Calculated properties

PBEsol on r²SCAN geometries predicts that tantalum diffusion via vacancies in Ta4N3 (space group I4/mmm) (an ordered alloy, self-diffusion) (remark: not checked against measurements; activation energies built on it missed their lab check) has a migration energy in the (001) plane of 3.55 eV and an upper bound on the 3D migration barrier of 5.03 eV.